Simulation summary

compound, case, method, remark, "shortest I-Si distance (adsorbate I, surface Si) [Å]"
adsorbed I atom on the Si-terminated (10-12) surface of NbSi2 carrying 15.6 preadsorbed Si per nm², 1.53 nm² surface supercell, rev-vdW-DF2, the surface itself rearranges; the layer rearranges into a lower form than its reference; an adsorbed state may be short-lived; the layer has a lower arrangement that the search missed; the layer is metastable, 2.51
atomic I adsorbed on Ni/Si-terminated NiSi(111) precovered with 5.2 I per nm², 1.16 nm² surface supercell, rev-vdW-DF2, "the layer rearranges into a higher form than its reference, and a lower one may exist", 2.52